DFT results

Calculations on Ba2MnBi2 (space group Ibam) with r2SCAN+rVV10 yield a formation energy from the elements of -0.9 eV/atom. With r2SCAN, we obtain for Sr3Al2O5Cl2 (space group I4/mmm) (no spin) a formation energy from the elements of -3.1 eV/atom. Calculations on CeAgGe (space group P63mc) with r2SCAN yield a formation energy from the elements of -0.6 eV/atom. With PBE, we obtain for magnesium disulfate (space group P2₁) a formation energy from the elements of -1.6 eV/atom. With PBE, we obtain for LuPdGa (space group P-62m) a formation energy from the elements of -0.9 eV/atom. With r2SCAN, we obtain for ordered K₀.₅Na₀.₅Ru₂As₂ (space group P4/mmm) a formation energy from the elements of -0.5 eV/atom. With r2SCAN, we obtain for Ag₅Pb₂O₆ (space group P-1) a formation energy from the elements of -0.5 eV/atom. Calculations on α-titanium aluminium carbide 312 with r2SCAN yield a formation energy from the elements of -0.9 eV/atom. With r2SCAN, we obtain for LaPdSi (space group P6₃/mmc) a formation energy from the elements of -1.0 eV/atom. With r2SCAN, we obtain for NaTaS₃ (space group Cmcm) a formation energy from the elements of -1.2 eV/atom. With r2SCAN, we obtain for Be2ReN3 (space group P63/mmc) a formation energy from the elements of -0.9 eV/atom. With r2SCAN, we obtain for Li₃NiGa₂ (space group P3m1) a formation energy from the elements of -0.3 eV/atom. Calculations on NaCuTe (space group P4/nmm) with PBE yield a formation energy from the elements of -0.5 eV/atom. With r2SCAN+rVV10, we obtain for KAg₂PSe₄ (space group I-42m) a formation energy from the elements of -0.5 eV/atom. With r2SCAN+U, we obtain for Na₂Al₂Ti₂O₇ (space group P1) a formation energy from the elements of -2.9 eV/atom. With PBE, we obtain for distrontium germanide (space group P4₂/mnm) a formation energy from the elements of -0.4 eV/atom.